bare W(110), reaction Hf(OtBu)4 → Hf(OtBu)3* + OtBu* (Hf(OtBu)4 = tetrakis(tert-butoxo)hafnium) at a full inhibitor layer of butanal (bound by butanal → C4H7O* + ½ H2; 4.0 per nm²), 1.48 nm² cell, gas at 10 Pa by transition-state theory on rev-vdW-DF2//r2SCAN+rVV10 (remark: not checked against measurements; from a constrained structure, not a true saddle; the final products' energy is unknown; with estimated vibrations) -> log₁₀ of the net reaction rate per surface site (s⁻¹) at 150 °C, side reactions ignored -67.1, log₁₀ of the net reaction rate per surface site (s⁻¹) at 250 °C, side reactions ignored -55.7, log₁₀ of the net reaction rate per surface site (s⁻¹) at 350 °C, side reactions ignored -47.9
dried amorphous SiO2 surface exposing strained Si sites (free OH density 1.4 nm⁻²), reaction [C4H9S]* + MoCl5 → Cl* + [C4H9S]MoCl4 at a full inhibitor layer of butanethiol (bound by BuSH → C4H9S* + H*; 0.7 per nm²), supercell area 1.45 nm², p_gas = 10 Pa by transition-state theory on r2SCAN+rVV10 (remark: not checked against measurements; an unconfirmed saddle; one patch of a glass that a learned potential made; the slab has a lower form; with estimated vibrations) -> log₁₀ of the net reaction rate per surface site (s⁻¹) at 250 °C, side reactions ignored -2.8, log₁₀ of the net reaction rate per surface site (s⁻¹) at 400 °C, side reactions ignored -2.5, log₁₀ of the net reaction rate per surface site (s⁻¹) at 550 °C, side reactions ignored -2.3
amorphous Al2O3 with 7.2 OH/nm², reaction OH* + MeSH → SMe* + H2O (MeSH = methanethiol), supercell area 1.11 nm², p_gas = 10 Pa by transition-state theory on r2SCAN+rVV10 (remark: this method missed its lab check on sticking probabilities; no saddle was found; one patch of a glass that a learned potential made; the product isn't quite the equation's; the slab has a lower form) -> log₁₀ of the net reaction rate per surface site (s⁻¹) at 150 °C, side reactions ignored -3.9, log₁₀ of the net reaction rate per surface site (s⁻¹) at 250 °C, side reactions ignored -3.0, log₁₀ of the net reaction rate per surface site (s⁻¹) at 350 °C, side reactions ignored -2.3, log₁₀ of the net reaction rate per surface site (s⁻¹) at 450 °C, side reactions ignored -1.8
pristine Ru(0001), reaction [C6H17N2Si]* + CoCp(CO)2 → [C6H17N2Si]Co(C5H5)(CO)* + CO (CoCp(CO)2 = dicarbonyl(cyclopentadienyl)cobalt) at a full inhibitor layer of bis(dimethylamino)dimethylsilane (bound by SiMe2(NMe2)2 → SiC6H17N2* + ½ H2; 1.9 per nm²), supercell area 1.57 nm², p_gas = 10 Pa by transition-state theory on optB88-vdW//r2SCAN+rVV10 (remark: not checked against measurements; its electronic state is in doubt; with estimated vibrations) -> log₁₀ of the net reaction rate per surface site (s⁻¹) at 150 °C, side reactions ignored -16.1, log₁₀ of the net reaction rate per surface site (s⁻¹) at 250 °C, side reactions ignored -13.4, log₁₀ of the net reaction rate per surface site (s⁻¹) at 350 °C, side reactions ignored -11.5
amorphous Ta2O5 with 4.7 OH per nm², reaction Ru(acac)3 → Ru(acac)2* + acac* (Ru(acac)3 = tris(acetylacetonato)ruthenium), 1.27 nm² cell, gas at 10 Pa by transition-state theory on HSE06-D3(BJ)//r2SCAN+rVV10 (remark: r2SCAN+rVV10 missed its lab check on sticking probabilities; a lower path may exist; crowded by its periodic images; one patch of a glass that a learned potential made; other bonds change too; the product can fall back, so it assumes a further step that takes 1 s; the saddle may be that of another motion; the slab has a lower form; with estimated vibrations) -> log₁₀ of the net reaction rate per surface site (s⁻¹) at 150 °C, side reactions ignored -20.3, log₁₀ of the net reaction rate per surface site (s⁻¹) at 250 °C, side reactions ignored -16.3, log₁₀ of the net reaction rate per surface site (s⁻¹) at 350 °C, side reactions ignored -15.0, log₁₀ of the net reaction rate per surface site (s⁻¹) at 450 °C, side reactions ignored -15.3
pristine Cu(111), reaction C6H13S* → C6H13* + S* at a full inhibitor layer of hexanethiol (bound by HexSH → C6H13S* + ½ H2; 6.1 per nm²), lateral cell area: 1.48 nm² by transition-state theory on rev-vdW-DF2//r2SCAN+rVV10 (remark: r2SCAN+rVV10 missed its lab check on layers' densities and losses; the product can fall back, so it assumes a further step that takes 1 s; the products may lie far above their lowest places) -> log₁₀ of the net reaction rate per surface site (s⁻¹) at 150 °C, side reactions ignored -15.6, log₁₀ of the net reaction rate per surface site (s⁻¹) at 250 °C, side reactions ignored -12.7, log₁₀ of the net reaction rate per surface site (s⁻¹) at 350 °C, side reactions ignored -10.6, log₁₀ of the net reaction rate per surface site (s⁻¹) at 450 °C, side reactions ignored -9.2
a-Si3N4 slab terminated by NH2 (4.3 nm⁻²) and NH (4.3 nm⁻²), reaction Mo(MeCp)(CO)2(NO) → Mo(MeCp)(CO)(NO)* + CO (Mo(MeCp)(CO)2(NO) = dicarbonyl(methylcyclopentadienyl)(nitrosyl)molybdenum), supercell area 1.16 nm², p_gas = 10 Pa by transition-state theory on r2SCAN+rVV10 (remark: this method missed its lab check on sticking probabilities; its edge-sharing tetrahedra may be unusually reactive; one patch of a glass that a learned potential made; the slab has a lower form) -> log₁₀ of the net reaction rate per surface site (s⁻¹) at 150 °C, side reactions ignored -7.2, log₁₀ of the net reaction rate per surface site (s⁻¹) at 250 °C, side reactions ignored -6.1, log₁₀ of the net reaction rate per surface site (s⁻¹) at 350 °C, side reactions ignored -5.4, log₁₀ of the net reaction rate per surface site (s⁻¹) at 450 °C, side reactions ignored -4.8
a-WO3 with 4.1 OH/nm² (W native oxide model), reaction MoCl5 → MoCl4* + Cl* at a full inhibitor layer of butylphosphonic acid (bound by BuPO3H2 + OH* → PC4H10O3* + H2O; 1.4 per nm²), less one molecule per cell,, supercell area 1.46 nm², p_gas = 10 Pa by transition-state theory on optB88-vdW//r2SCAN+rVV10 (remark: not checked against measurements; an unconfirmed saddle; one patch of a glass that a learned potential made; the product can fall back, so it assumes a further step that takes 1 s; with estimated vibrations) -> log₁₀ of the net reaction rate per surface site (s⁻¹) at 250 °C, side reactions ignored -4.0, log₁₀ of the net reaction rate per surface site (s⁻¹) at 400 °C, side reactions ignored -6.1, log₁₀ of the net reaction rate per surface site (s⁻¹) at 550 °C, side reactions ignored -7.4
bare tetragonal W2N(001), of the β-Mo2N type, reaction MoO2Cl2 → MoO2Cl* + Cl*, supercell area 1.46 nm², p_gas = 10 Pa by transition-state theory on optB88-vdW//r2SCAN+rVV10 (remark: r2SCAN+rVV10 missed its lab check on sticking probabilities; a lower path may exist; its electronic state is in doubt; the product can fall back, so it assumes a further step that takes 1 s; the product is barely a minimum; the slab has a lower form) -> log₁₀ of the net reaction rate per surface site (s⁻¹) at 150 °C, side reactions ignored -4.3, log₁₀ of the net reaction rate per surface site (s⁻¹) at 250 °C, side reactions ignored -3.4, log₁₀ of the net reaction rate per surface site (s⁻¹) at 350 °C, side reactions ignored -2.7, log₁₀ of the net reaction rate per surface site (s⁻¹) at 450 °C, side reactions ignored -2.3
unpassivated, adsorbate-free p(2x2) Ge(100) with asymmetric surface dimers, reaction SiHCl3 → SiHCl2* + Cl*, supercell area 1.28 nm², p_gas = 10 Pa by transition-state theory on HSE06-D3(BJ)//r2SCAN+rVV10 (remark: r2SCAN+rVV10 missed its lab check on sticking probabilities; a lower path may exist; the product can fall back, so it assumes a further step that takes 1 s) -> log₁₀ of the net reaction rate per surface site (s⁻¹) at 150 °C, side reactions ignored 1.5, log₁₀ of the net reaction rate per surface site (s⁻¹) at 250 °C, side reactions ignored 1.3, log₁₀ of the net reaction rate per surface site (s⁻¹) at 350 °C, side reactions ignored 1.1, log₁₀ of the net reaction rate per surface site (s⁻¹) at 450 °C, side reactions ignored 0.4
clean TiN(100), reaction C5H4N* + H2O → pyridine + OH* at a full inhibitor layer of pyridine (bound by pyridine → C5H4N* + ½ H2; 4.5 per nm²), supercell area 1.78 nm², p_gas = 10 Pa by transition-state theory on optB88-vdW//r2SCAN+rVV10 (remark: r2SCAN+rVV10 missed its lab check on layers' densities and losses) -> log₁₀ of the net reaction rate per surface site (s⁻¹) at 150 °C, side reactions ignored 4.1, log₁₀ of the net reaction rate per surface site (s⁻¹) at 250 °C, side reactions ignored 4.7, log₁₀ of the net reaction rate per surface site (s⁻¹) at 350 °C, side reactions ignored 4.7, log₁₀ of the net reaction rate per surface site (s⁻¹) at 450 °C, side reactions ignored 4.6
amorphous HfO2 with 6.7 OH/nm², reaction C6H11O* + H2O → C6H12O + OH* at a full inhibitor layer of 3-hexyne (bound by hexyne + H* → C6H11*; 2.5 per nm²), supercell area 1.19 nm², p_gas = 10 Pa by transition-state theory on optB88-vdW//r2SCAN+rVV10 (remark: r2SCAN+rVV10 missed its lab check on layers' densities and losses; one patch of a glass that a learned potential made) -> log₁₀ of the net reaction rate per surface site (s⁻¹) at 150 °C, side reactions ignored -1.4, log₁₀ of the net reaction rate per surface site (s⁻¹) at 250 °C, side reactions ignored 0.1, log₁₀ of the net reaction rate per surface site (s⁻¹) at 350 °C, side reactions ignored 1.0, log₁₀ of the net reaction rate per surface site (s⁻¹) at 450 °C, side reactions ignored 1.3
bare Mo(110), reaction CF3C2H4SH → C3H4F3S* + H* (by S-H scission), 1.12 nm² cell, gas at 10 Pa by transition-state theory on r2SCAN+rVV10 (remark: this method missed its lab check on sticking probabilities) -> log₁₀ of the net reaction rate per surface site (s⁻¹) at 150 °C, side reactions ignored 4.4, log₁₀ of the net reaction rate per surface site (s⁻¹) at 250 °C, side reactions ignored 4.3, log₁₀ of the net reaction rate per surface site (s⁻¹) at 350 °C, side reactions ignored 4.3, log₁₀ of the net reaction rate per surface site (s⁻¹) at 450 °C, side reactions ignored 4.2
hydroxylated m-ZrO2(-111) surface (4.5 bridging OH/nm²), reaction Ru(tmm)(CO)3 → Ru(tmm)(CO)2* + CO (Ru(tmm)(CO)3 = tricarbonyl(trimethylenemethane)ruthenium) at a full inhibitor layer of acetic acid (bound by AcOH + OH* → C2H3O2* + H2O; 4.5 per nm²), supercell area 1.33 nm², p_gas = 10 Pa by transition-state theory on r2SCAN+rVV10 (remark: not checked against measurements; from a constrained structure, not a true saddle; the final products' energy is unknown; with estimated vibrations) -> log₁₀ of the net reaction rate per surface site (s⁻¹) at 150 °C, side reactions ignored -34.1, log₁₀ of the net reaction rate per surface site (s⁻¹) at 250 °C, side reactions ignored -27.8, log₁₀ of the net reaction rate per surface site (s⁻¹) at 350 °C, side reactions ignored -23.4
bare C54-TiSi2(001), reaction [C4H9S]* + HfCl4 → Cl* + [C4H9S]HfCl3 at a full inhibitor layer of butanethiol (bound by BuSH → C4H9S* + H*; 5.1 per nm²), 1.57 nm² cell, gas at 10 Pa by transition-state theory on optB88-vdW//r2SCAN+rVV10 (remark: not checked against measurements; a higher saddle may lie on the way; from a constrained structure, not a true saddle; other bonds change too; the slab has a lower form; with estimated vibrations) -> log₁₀ of the net reaction rate per surface site (s⁻¹) at 150 °C, side reactions ignored -26.8, log₁₀ of the net reaction rate per surface site (s⁻¹) at 250 °C, side reactions ignored -21.9, log₁₀ of the net reaction rate per surface site (s⁻¹) at 350 °C, side reactions ignored -18.4
AlN(0001), with NH2 on three in four of the top Al atoms and NH3 on the rest, reaction BuPO3H2 → PC4H10O3* + H* (BuPO3H2 = butylphosphonic acid), 1.00 nm² cell, gas at 10 Pa by transition-state theory on rev-vdW-DF2//r2SCAN+rVV10 (remark: this method missed its lab check on sticking probabilities; no saddle was found; the polar slab has an unscreened field; the product can fall back, so it assumes a further step that takes 1 s) -> log₁₀ of the net reaction rate per surface site (s⁻¹) at 150 °C, side reactions ignored 0.2, log₁₀ of the net reaction rate per surface site (s⁻¹) at 250 °C, side reactions ignored -2.8, log₁₀ of the net reaction rate per surface site (s⁻¹) at 350 °C, side reactions ignored -4.9, log₁₀ of the net reaction rate per surface site (s⁻¹) at 450 °C, side reactions ignored -6.4